DFT results

At the r2SCAN+U level, monoclinic gadolinium cobalt oxide GdCo3O6 (C2/m, no. 12) shows a calculated least direct gap of 2.86 eV.

According to HSE06, orthorhombic BaScAsH2 (Cmcm, no. 63) has a calculated least direct gap of 0.47 eV, a calculated band gap with spin-orbit coupling of 0.44 eV and a calculated least direct gap with spin-orbit coupling of 0.44 eV.